1. HfO4Zr (Pc, no. 7), hafnium-site lanthanum paired with hafnium-site aluminum (La_{Hf}–Al_{Hf}), ordered alloy phase: HSE06 (remark: the host may rearrange around Al_Hf–La_Hf(0)) association energy for Al_{Hf}⁰ + La_{Hf}⁰ -> (Al_{Hf}–La_{Hf})⁰ (positive = bound) 1.59 eV